Computed values

Compound & System & Functional & Remark & Resistivity–mean free path product for transport along a, constant-λ approximation [×10⁻¹⁶ Ω m²] & ρ₀λ product along c (constant mean free path approximation) [×10⁻¹⁶ Ω m²] & Directionally averaged resistivity–mean free path product, constant-λ approximation [×10⁻¹⁶ Ω m²] \\
\hline
D022 vanadium trialuminide & D022 structure & DFT-r2SCAN & not checked against measurements & 113 & 64.4 & 90.2 \\